DFT results

PtAsS in No. 29
functional: r²SCAN
σ_abs/V for a small spherical nanoparticle in water at λ = 400–700 nm: 11 μm²/μm³
σ_abs/V for a small spherical nanoparticle in water at λ = 700–1350 nm: 9.2 μm²/μm³